Simulation summary

crystal & case & method & remark & result \\
\hline
In on Si's site with added H near the interface of HfO2/SiO2 on Si0.75Ge0.25(001) strained to Si & 3.0 Å into the Si0.75Ge0.25 from interface 1, the upper (001) face of Si0.75Ge0.25 against SiO2 & DFT (r2SCAN) & one site in one model; not checked against measurements & ΔE_rxn for passivation at E_F = (E_C + E_V)/2 of Si0.75Ge0.25 (molecular H2 reservoir, negative = exothermic) 0.44 eV \\
Si_In with added H near the a-HfO2/a-In2O3 interface & 3.1 Å into the amorphous In2O3 from interface 1 & HISS & one site in one model; includes a wider rearrangement of the stack; not checked against measurements & passivation reaction energy referenced to H2 molecules, with the Fermi level at mid-gap of amorphous In2O3 (negative = exothermic) -2.37 eV \\
a Si dangling bond (backed by three Si) with added H near the interface of nitrided SiO2 on Si(001) & 1.4 Å into the Si from interface 1 & hybrid DFT (HSE06) & one site in one model; a lower structure may be missing; this method missed its lab check & energy of passivation with H2 molecules as the source or sink of atoms (E_F midway between the Si VBM and CBM, negative if exothermic) -1.20 eV \\
Zn vacancy plus added H near the amorphous HfO2/amorphous InGaZn4O7 interface & 2.2 Å into the amorphous InGaZn4O7 from interface 1 & HISS & one site in one model; the defect moves or rebonds away from this site; includes a wider rearrangement of the stack; the passivant doesn't stay bonded at the defect; not checked against measurements & passivation reaction energy referenced to H2 molecules, with the Fermi level at mid-gap of amorphous InGaZn4O7 (negative = exothermic) -2.14 eV \\
As dangling bond (backed by two Ga and one As) with added H near the interface of Al2O3 on As-terminated GaAs(001) & 1.2 Å into the GaAs from interface 2, the lower As-terminated (001) face of GaAs against Al2O3 & hybrid DFT (HSE06) & one site in one model; a lower structure may be missing; not checked against measurements & ΔE_rxn for passivation at E_F = (E_C + E_V)/2 of GaAs (molecular H2 reservoir, negative = exothermic) 0.48 eV \\
Al_Ga with added H near the a-Al2O3/a-InGa3Zn2O8 interface & 0.3 Å into the amorphous InGa3Zn2O8 from interface 1 & DFT (r2SCAN) & one site in one model; not checked against measurements & passivation reaction energy referenced to H2 molecules, with the Fermi level at mid-gap of amorphous InGa3Zn2O8 (negative = exothermic) -1.50 eV \\
an N dangling bond (backed by two Si) with added H near the interface of Si3N4 on Si(001) & 0.1 Å into the Si from interface 2 & DFT (r2SCAN) & one site in one model; a lower structure may be missing; the same calculation in HSE06 missed its lab check & energy of passivation with H2 molecules as the source or sink of atoms (E_F midway between the Si VBM and CBM, negative if exothermic) -1.30 eV \\
O-deficient site (V_O) with 2 H added, close to the a-Al2O3/a-InGaZnO4 interface & 2.4 Å into the amorphous InGaZnO4 from interface 1 & HISS & one site in one model; a nearby site is lower; a lower state of another sort isn't counted; a lower structure may be missing; the passivant doesn't stay bonded at the defect; includes a wider rearrangement of the stack; not checked against measurements & passivation reaction energy referenced to H2 molecules, with the Fermi level at mid-gap of amorphous InGaZnO4 (negative = exothermic) -3.93 eV \\
Ga vacancy with added 3 H near the interface of amorphous HfO2 on amorphous InGa3Zn2O8 & 3.0 Å into the amorphous InGa3Zn2O8 from interface 1 & hybrid DFT (HSE06) & one site in one model; includes a wider rearrangement of the stack; not checked against measurements & passivation reaction energy referenced to H2 molecules, with the Fermi level at mid-gap of amorphous InGa3Zn2O8 (negative = exothermic) -5.79 eV \\
Al_Ga with added H near the a-SiO2/a-InGaZnO4 interface & 6.4 Å into the amorphous InGaZnO4 from interface 1 & HISS & one site in one model; not checked against measurements & passivation reaction energy referenced to H2 molecules, with the Fermi level at mid-gap of amorphous InGaZnO4 (negative = exothermic) -2.07 eV \\
O vacancy with added H near the interface of amorphous HfO2 on monolayer WSe2 & 2.0 Å into the amorphous HfO2 from interface 1 & HSE06+D3(BJ) & one site in one model; the defect moves or rebonds away from this site; includes a wider rearrangement of the stack; a lower structure may be missing; the passivant doesn't stay bonded at the defect; a nearby site is lower; a lower state of another sort isn't counted; an unsure charge correction; not checked against measurements & passivation reaction energy (negative if exothermic) exchanging atoms with H2 molecules (Fermi level at mid-gap of monolayer WSe2) -0.34 eV \\
O-deficient site (V_O) with added H close to the a-Al2O3/a-InGaZn4O7 interface & 6.4 Å into the amorphous InGaZn4O7 from interface 1 & HISS & one site in one model; a lower structure may be missing; the passivant doesn't stay bonded at the defect; includes a wider rearrangement of the stack; not checked against measurements & passivation reaction energy referenced to H2 molecules, with the Fermi level at mid-gap of amorphous InGaZn4O7 (negative = exothermic) -1.98 eV \\
near-interface N_O after H addition in a stack of amorphous Al2O3 on (001)-oriented bixbyite In2O3 & 2.5 Å into the bixbyite In2O3 from interface 1 & DFT (r2SCAN) & one site in one model; not checked against measurements & reaction energy of defect passivation against H2 molecules, with E_F half the band gap below the conduction band edge of bixbyite-structured In2O3 (negative for an exothermic reaction) -1.89 eV \\
O-deficient site (V_O) with added H close to the a-Al2O3/a-SiO2 interface & 1.2 Å into the amorphous Al2O3 from interface 1 & HISS & one site in one model; a nearby site is lower; a lower state of another sort isn't counted; includes a wider rearrangement of the stack; a lower structure may be missing; not checked against measurements & passivation reaction energy referenced to H2 molecules, with the Fermi level at mid-gap of amorphous Al2O3 (negative = exothermic) -0.42 eV \\
Ge dangling bond (backed by three Si) with added H near the interface of SiO2 on relaxed Si0.75Ge0.25(001) & 0.6 Å into the Si0.75Ge0.25 from interface 2 & HISS & one site in one model; a lower structure may be missing; the same calculation in HSE06 missed its lab check & ΔE_rxn for passivation at E_F = (E_C + E_V)/2 of Si0.75Ge0.25 (molecular H2 reservoir, negative = exothermic) -0.96 eV \\
Ge_3≡Ge• + H near the SiO2/Ge(001) interface & 0.7 Å into the Ge from interface 1 & HISS & one site in one model; a lower structure may be missing; not checked against measurements & energy of passivation with H2 molecules as the source or sink of atoms (E_F midway between the Ge VBM and CBM, negative if exothermic) -0.69 eV \\
undercoordinated Si site (three C neighbors, one dangling bond) to which H has been added near the boundary between SiO2 and 4H-SiC(1-100) & 0.3 Å into the 4H-SiC from interface 1 & DFT (r2SCAN) & one site in one model; a lower structure may be missing; the same calculation in HSE06 missed its lab check & ΔE_r for passivation at E_F = (E_c + E_v)/2 of 4H-SiC (atoms exchanged with H2 molecules, negative = exothermic) -1.56 eV \\
an N dangling bond (backed by three Ga) with added H near the interface of SiO2 on GaN(1-100) & 1.0 Å into the GaN from interface 1 & DFT (r2SCAN) & one site in one model; a lower structure may be missing; not checked against measurements & ΔE_rxn for passivation at E_F = (E_C + E_V)/2 of GaN (molecular H2 reservoir, negative = exothermic) -2.29 eV \\
N_O with added H near the a-HfO2/a-In3GaZn2O8 interface & 6.4 Å into the amorphous In3GaZn2O8 from interface 1 & hybrid DFT (HSE06) & one site in one model; includes a wider rearrangement of the stack; the passivant doesn't stay bonded at the defect; not checked against measurements & passivation reaction energy referenced to H2 molecules, with the Fermi level at mid-gap of amorphous In3GaZn2O8 (negative = exothermic) -2.05 eV \\
O-deficient site (V_O) with added H close to the a-HfO2/a-SiO2 interface & 1.2 Å into the amorphous HfO2 from interface 1 & HISS & one site in one model; a nearby site is lower; a lower state of another sort isn't counted; a lower structure may be missing; the passivant doesn't stay bonded at the defect; includes a wider rearrangement of the stack; not checked against measurements & passivation reaction energy referenced to H2 molecules, with the Fermi level at mid-gap of amorphous HfO2 (negative = exothermic) -0.92 eV \\
near-interface O dangling-bond defect (O bonded to two Hf) with additional H in a-HfO2/monolayer WS2 & 1.2 Å into the amorphous HfO2 from interface 1 & r²SCAN+rVV10 & one site in one model; a lower structure may be missing; not checked against measurements & passivation reaction energy (negative if exothermic) exchanging atoms with H2 molecules (Fermi level at mid-gap of monolayer WS2) -1.58 eV \\
near-interface O dangling-bond defect (O bonded to two Al) with additional H in a-Al2O3/monolayer MoS2 & 1.2 Å into the amorphous Al2O3 from interface 1 & HISS & one site in one model; a lower structure may be missing; not checked against measurements & passivation reaction energy (negative if exothermic) exchanging atoms with H2 molecules (Fermi level at mid-gap of monolayer MoS2) -2.65 eV \\
N dangling bond (backed by two Si) with added H near the interface of SiO2 on Si3N4 & 6.0 Å into the amorphous Si3N4 from interface 2 & DFT (r2SCAN) & one site in one model; a lower structure may be missing; not checked against measurements & passivation reaction energy referenced to H2 molecules, with the Fermi level at mid-gap of amorphous Si3N4 (negative = exothermic) -1.52 eV \\
Si4O5N2 on Si(001) & Si dangling bond (backed by three Si, a model of the Pb1 centre) with added H near the interface, 1.1 Å into the Si from interface 2 & HISS & one site in one model; a lower structure may be missing; the same calculation in HSE06 missed its lab check & energy of passivation with H2 molecules as the source or sink of atoms (E_F midway between the Si VBM and CBM, negative if exothermic) -1.14 eV \\
Si DB (back bonds: 2 Si, 1 O) + H near the HfO2/Si(001) interface & 0.5 Å into the Si from interface 1, the upper (001) face of Si against HfO2 & HISS & one site in one model; a lower structure may be missing; the same calculation in HSE06 missed its lab check & energy of passivation with H2 molecules as the source or sink of atoms (E_F midway between the Si VBM and CBM, negative if exothermic) -1.41 eV \\
N dangling bond (backed by three Ga) with added H near the interface of Al2SiO5 on GaN(0001) & 1.2 Å into the GaN from interface 2, the N face, (000-1), of GaN against Al2SiO5 & hybrid DFT (HSE06) & one site in one model; a lower structure may be missing; not checked against measurements & ΔE_rxn for passivation at E_F = (E_C + E_V)/2 of GaN (molecular H2 reservoir, negative = exothermic) -2.59 eV \\
Hf_In with added H near the a-Al2O3/a-In3GaZn2O8 interface & 2.4 Å into the amorphous In3GaZn2O8 from interface 1 & hybrid DFT (HSE06) & one site in one model; not checked against measurements & passivation reaction energy referenced to H2 molecules, with the Fermi level at mid-gap of amorphous In3GaZn2O8 (negative = exothermic) -1.88 eV \\
Ga dangling bond (backed by two As and one O) with added H near the interface of Al2O3 on cation-terminated In0.5Ga0.5As(001) & 0.4 Å into the In0.5Ga0.5As from interface 1, the upper cation-terminated (001) face of In0.5Ga0.5As against Al2O3 & DFT (r2SCAN) & one site in one model; a lower structure may be missing; not checked against measurements & ΔE_rxn for passivation at E_F = (E_C + E_V)/2 of In0.5Ga0.5As (molecular H2 reservoir, negative = exothermic) -0.31 eV \\
Ge dangling bond (backed by two Ge and one Si) with added H near the interface of SiO2 on relaxed Si0.25Ge0.75(001) & 0.5 Å into the Si0.25Ge0.75 from interface 2 & DFT (r2SCAN) & one site in one model; a lower structure may be missing; the same calculation in HSE06 missed its lab check & ΔE_rxn for passivation at E_F = (E_C + E_V)/2 of Si0.25Ge0.75 (molecular H2 reservoir, negative = exothermic) -0.77 eV \\
an O vacancy with added H near the interface of amorphous HfO2 on amorphous InGaZnO4 & 1.9 Å into the amorphous HfO2 from interface 1 & HISS & one site in one model; includes a wider rearrangement of the stack; a lower structure may be missing; the passivant doesn't stay bonded at the defect; not checked against measurements & passivation reaction energy referenced to H2 molecules, with the Fermi level at mid-gap of amorphous InGaZnO4 (negative = exothermic) -3.30 eV \\